Simulation summary

[r2SCAN meta-GGA] Co4Cu [I4/mmm, #139], neutral Cu vacancy (V(Cu)), 25-atom cell: electronic density of states near the Fermi level (within about 0.4 eV) = 0.763 states/eV per atom, degree of spin polarisation around EF = -65.54 %, total magnetic moment per cell = 36.87 Bohr magnetons, maximum local spin moment = 1.953 Bohr magnetons
[DFT (PBEsol)] Ti4NbAl11 [P4mm, #99], neutral Ti vacancy (V(Ti)) (site 4 of 4), 64-atom cell: electronic density of states near the Fermi level (within about 0.4 eV) = 0.423 states/eV per atom
[TM] 6R-tantalum disulphide, substitutional In impurity at the Ta site (In(Ta)) (site 1 of 2), 1 in 8: electronic density of states near the Fermi level (within about 0.4 eV) = 0.443 states/eV per atom
[r²SCAN+SOC] W2MoN3 [C2, #5], neutral W antisite on the Mo site (W(Mo)), 36-atom cell: electronic density of states near the Fermi level (within about 0.4 eV) = 0.529 states/eV per atom